optB86b-vdW gives SiNF in Pca2_1 a calculated density of 2.89 g cm⁻³ and a decomposition energy ΔEd (compound minus competing phases) of -20 meV per atom. r2SCAN predicts that Cr3Si11O16Se9 in P-3m1 has a calculated density of 3.32 g cm⁻³, a decomposition energy ΔEd (compound minus competing phases) of 24 meV per atom and a cohesive energy of the solid of 5.43 eV/atom. r2SCAN gives Cs2TlFeO4 in C2221 a calculated density of 5.90 g cm⁻³, a decomposition energy ΔEd (compound minus competing phases) of 51 meV per atom and a cohesive energy of the solid of 3.82 eV/atom. r2SCAN predicts that Tl2Co3Se4 in Ibam has a calculated density of 6.88 g cm⁻³, a decomposition energy ΔEd (compound minus competing phases) of 10 meV per atom and a cohesive energy of the solid of 3.50 eV/atom. In experiments on Mn(OH)2 (P-3m1), the density is 3.26 g/cm³. r2SCAN+rVV10 predicts that pyrochroite Mn(OH)2 has a calculated density of 3.41 g cm⁻³ and a cohesive energy of the solid of 4.18 eV/atom. r2SCAN gives LiZnP in P6_3mc a calculated density of 3.82 g cm⁻³ and a cohesive energy of the solid of 2.76 eV/atom. When MnF2 (tetragonal, P42/mnm) is measured, the density is 3.93 g/cm³. r2SCAN+U predicts that fluorite-type MnF2 has a calculated density of 4.45 g cm⁻³ and a decomposition energy ΔEd (compound minus competing phases) of 27 meV per atom. r2SCAN gives BaRhSn in P6_3/mmc a calculated density of 6.68 g cm⁻³, a cohesive energy of the solid of 4.12 eV/atom and a D(EF) of 0.74 per eV per atom. r2SCAN+rVV10 gives Rb2KLuBr6 in Pc a calculated density of 3.97 g cm⁻³, a decomposition energy ΔEd (compound minus competing phases) of 23 meV per atom and a cohesive energy of the solid of 3.65 eV/atom. r2SCAN predicts that CsRbPa2Se6 in Fm-3m has a calculated density of 5.73 g cm⁻³, a decomposition energy ΔEd (compound minus competing phases) of 0 meV per atom and a cohesive energy of the solid of 4.57 eV/atom. r2SCAN predicts that CaIr4Ga4 in Imm2 has a calculated density of 12.10 g cm⁻³, a decomposition energy ΔEd (compound minus competing phases) of 181 meV per atom, a cohesive energy of the solid of 5.06 eV/atom and a D(EF) of 0.41 per eV per atom. r2SCAN+U gives LaSc(BO3)2 in R-3 a calculated density of 4.24 g cm⁻³ and a decomposition energy ΔEd (compound minus competing phases) of 16 meV per atom. r2SCAN+rVV10 gives RbMn3O6 in C2/c a calculated density of 4.03 g cm⁻³, a decomposition energy ΔEd (compound minus competing phases) of 16 meV per atom and a cohesive energy of the solid of 4.94 eV/atom. r2SCAN gives Ba2CaC6O6N6 in R-3 a calculated density of 3.63 g cm⁻³, a decomposition energy ΔEd (compound minus competing phases) of -16 meV per atom and a cohesive energy of the solid of 6.03 eV/atom. Measurements on YAlO3 (Pnma) find a density of 5.37 g/cm³ (298 K, Ce-activated). r2SCAN predicts that YAP (YAlO3) has a calculated density of 5.35 g cm⁻³, a decomposition energy ΔEd (compound minus competing phases) of -2 meV per atom and a cohesive energy of the solid of 6.89 eV/atom. r2SCAN gives Li5RhO4 in C2/m a calculated density of 3.38 g cm⁻³, a decomposition energy ΔEd (compound minus competing phases) of 33 meV per atom and a cohesive energy of the solid of 4.19 eV/atom.